First-principles data

| formula | space group | system | method | volume [Å³ per atom] |
|---|---|---|---|---|
| monoclinic Ge3Si2C | Cm | biaxial ε∥ = +2%, (001) plane | GFN1-xTB (tight binding) | 19 |